Calculated properties

* SnGe2O6 (C2), P1 order with 33% unlike pairs: r2SCAN volume per atom 15 A^3/atom
* ordered PtGe$_{0.5}$Si$_{0.5}$ (#11), -1.5% biaxial strain in the (010) plane: SevenNet-0 (machine-learned potential) total energy per atom referenced to zero strain 1.807 meV per atom, mean biaxial stress (tension positive) -1.186 GPa
* niobium phosphide (#187): PBEsol theoretical density 6.598 g/cc, mean NN distance 2.524 angstrom, a 3.293 angstrom, unit cell dimension c 3.321 angstrom, mean bond length between the Nb site and its 6 nearest neighbours 2.524 angstrom; vs observed: NbP (α): density 6.4 g/cm³ (X-ray)
* BaAgVF$_6$ (#163): PBE+U a 5.944 angstrom, unit cell dimension c 10.60 angstrom